{"formula": "Nb11ReAl4", "sg": "Immm", "case": "closely spaced impurity pair", "xc": "r²SCAN", "d_min(Re–Re) [Å]": 2.570}